Simulation summary

rutile (titanium dioxide), fluorine-fluorine pair (F_O–F_O), charge +1, spin 1/2, about C1 symmetry, nucleus: Ti with 6 O at 1.86 to 2.03 Å, 2.87 Å from the atom with the most spin; HSE (remark: not checked against measurements; this charge is never the stable one); nuclear quadrupole coupling constant CQ of ⁴⁷Ti 23.0 MHz; asymmetry parameter η 0.27